Calculated properties

Formula & Space group & Functional & Shear sound speed (polycrystalline) [km s⁻¹] & Debye characteristic temperature from elastic data [K] \\
\hline
Hf₅Co₄Zn & P4/mmm & DFT (PBEsol) & 1.998 & 267.9 \\
Sc2IrNi2Pt & C2/m & DFT (PBEsol) & 2.678 & 363.0 \\
Co₆Pd₃PtNi₆ & Fmm2 & EAM (force field) & 2.388 & 349.0 \\
Zr₃TaW₈ & P3m1 & PET-OMat-S (machine-learned potential) & 2.249 & 284.7 \\